DFT results

According to r²SCAN, Ag3Pd2Sn [C2] (at 10 GPa) has a lattice constant a of 8.509 Å, a b-axis lattice constant of 4.978 Å, a unit-cell edge length c of 5.447 Å, a calculated density of 11.37 g/cc, a mean NN distance of 2.757 Å and a min. Pd–1NN distance of 2.748 Å. According to r²SCAN, As2Ga2InN [Imm2] has a lattice constant a of 3.811 Å, a b-axis lattice constant of 3.896 Å, a unit-cell edge length c of 16.20 Å, a calculated density of 5.774 g/cc and a mean NN distance of 2.284 Å. According to r²SCAN, MoSc2W [P4mm] has a lattice constant a of 3.229 Å, a unit-cell edge length c of 7.571 Å, a calculated density of 7.776 g/cc and a mean NN distance of 2.783 Å. At the GGA-PBEsol level, CoGdPb5 [P4/mmm] (ε_biax = +2% in the (001) plane) shows a lattice constant a of 4.832 Å, a unit-cell edge length c of 7.781 Å, a calculated density of 11.45 g/cc, a mean NN distance of 3.008 Å, a min. Gd–1NN distance of 3.376 Å and a longest Gd bond length in the first coordination shell of 3.417 Å. According to r2SCAN+D3(BJ), Ti2Cl3Br3 [Amm2] (+1.5% biaxial strain in the (010) plane) has a lattice constant a of 5.898 Å, a b-axis lattice constant of 11.00 Å, a unit-cell edge length c of 6.534 Å, a calculated density of 3.460 g/cc, a mean NN distance of 2.462 Å and a min. Br–1NN distance of 2.516 Å. According to r²SCAN, L12-ordered Au3Cu (ε_biax = -2% in the (111) plane) has a lattice constant a of 3.995 Å, a calculated density of 17.06 g/cc, a mean NN distance of 2.781 Å, a min. Cu–1NN distance of 2.781 Å, a longest Cu bond length in the first coordination shell of 2.868 Å and an out-of-plane strain ε_⊥ for the (111) orientation of 2.568 %. In experiments on unstrained Au3Cu (cP4, Pm-3m), a = 3.985 Å. At the r²SCAN level, Ga2Al3O8 [C2/m] (-0.5% uniaxial strain along [100]) shows a lattice constant a of 9.697 Å, a b-axis lattice constant of 5.720 Å, a unit-cell edge length c of 4.898 Å, a calculated density of 4.576 g/cc, a mean NN distance of 1.858 Å and a min. Al–1NN distance of 1.868 Å. At the GGA-PBEsol level, LaCrC2 [Amm2] (at 8 GPa) shows a lattice constant a of 3.968 Å, a b-axis lattice constant of 4.595 Å, a unit-cell edge length c of 5.887 Å, a calculated density of 6.651 g/cc, a mean NN distance of 1.856 Å and a min. C–1NN distance of 1.437 Å.